Computed values

- the reactant complex of the gas-phase protolysis Si(CH3)(OH)3 + H2O → Si(OH)4 + CH4, singlet: ωB97X-D3(BJ) distance between the H and C atoms that become bonded in the reaction 4.39 angstrom, Mayer bond order of the new H–C bond made by the reaction 0.00
- transition state of the gas-phase protolysis Pt(CH3)3Cp + CH3CH2OH → Pt(CH3CH2O)(CH3)2Cp + CH4, singlet pathway: ωB97X-D3(BJ) forming H–C bond length 1.34 angstrom, forming-bond H-C Mayer BO 0.52
- transition state of the gas-phase protolysis TiCpCl3 + CH3OH → Ti(CH3O)Cl3 + CpH, singlet pathway: ωB97X-D3(BJ) forming H–C bond length 1.40 angstrom, forming-bond H-C Mayer BO 0.48
- SiH3CH3 + H2 → SiH4 + CH4 TS (protolysis, gas phase), singlet pathway: ωB97X-D3(BJ) forming H–C bond length 1.35 angstrom, forming-bond H-C Mayer BO 0.37
- transition state of the gas-phase protolysis Pt(CH3O)(MeCp)(CH3)2 + CH3OH → Pt(CH3O)2(MeCp)(CH3) + CH4, singlet pathway: ωB97X-D3(BJ) forming H–C bond length 1.30 angstrom, forming-bond H-C Mayer BO 0.53
- product complex of the gas-phase protolysis NbCp(CO)4 + HCOOH → Nb(HCOO)(CO)4 + CpH, multiplicity = 1: ωB97X-D3(BJ) distance between the H and C atoms that become bonded in the reaction 1.10 angstrom, Mayer bond order of the new H–C bond made by the reaction 0.93
- the product complex of the gas-phase protolysis Mo(CH2CHCH2)4 + HI → Mo(CH2CHCH2)3I + CH3CHCH2, singlet: ωB97X-D3(BJ) distance between the H and C atoms that become bonded in the reaction 1.10 angstrom, Mayer bond order of the new H–C bond made by the reaction 0.95
- transition state of the gas-phase protolysis Rh(MeCp)(chd) + N2H4 → Rh(NH2NH)(chd) + MeCpH, singlet path; MeCpH: 1-methylcyclopentadiene, chd: 1,3-cyclohexadiene: ωB97X-D3(BJ) forming H–C bond length 1.21 angstrom, forming-bond H-C Mayer BO 0.69